* Ta5SiSb2 (space group I4/mcm): r²SCAN+rVV10, with independent particles 193 nm k value of the film 2.21, thin-film refractive index (n) at λ = 193 nm 2.23, thickness giving an optical density (OD) of 3 at a wavelength of 193 nm 47 nm
* ReTa2B2 (space group P4/mbm): r²SCAN, with independent particles 193 nm k value of the film 2.31, thin-film refractive index (n) at λ = 193 nm 1.99, thickness giving an optical density (OD) of 3 at a wavelength of 193 nm 46 nm
* Ba2OI2 (space group Ibam): r²SCAN+rVV10 with the gap of HSE06, with independent particles 193 nm k value of the film 0.66, thin-film refractive index (n) at λ = 193 nm 2.74
* RuBa3OH6 (space group P4/mbm): r²SCAN, with independent particles 193 nm k value of the film 1.09, thin-film refractive index (n) at λ = 193 nm 2.03
* sodium tetraselenophosphate (space group P-421c): r²SCAN+rVV10 with the gap of HSE06, with independent particles 193 nm k value of the film 1.09, thin-film refractive index (n) at λ = 193 nm 1.97
* NiPt(CN)6 (space group Fm-3m): r²SCAN with the gap of HSE06, with independent particles 193 nm k value of the film 0.07, thin-film refractive index (n) at λ = 193 nm 1.84
* Au2Pd7O10 (space group P-1): r²SCAN, with independent particles 193 nm k value of the film 1.63, thin-film refractive index (n) at λ = 193 nm 1.93
* nickel tantalate (space group P42/mnm): r²SCAN+U with the gap of HSE06, with independent particles 193 nm k value of the film 1.39, thin-film refractive index (n) at λ = 193 nm 2.39